Simulation summary

We ran RPBE at r2SCAN's lattice on a Ga–H defect pair (Ga_Al–Hᵢ) in theta-Al₂O₃ (space group C2/m) (defect charge +1, C1 point symmetry) and found that its d_min(H–O) at the defect (100-atom host supercell, 1 k-point) is 1.096 Å and its hydrogen–oxygen contact distance to the closest acceptor in front of the defect's H (supercell of 100 sites, single-k-point sampling) is 1.347 Å.
We ran PBEsol at r2SCAN's lattice on a vacancy of Ti next to interstitial H in rutile TiO2 (space group P42/mnm) (charge -3, Cs symmetry) (remark: the perfect host has unstable modes in r2SCAN) and found that its length of the defect's H-O bond is 0.987 Å and its d(H···O) from the defect H to the closest acceptor it faces is 2.196 Å.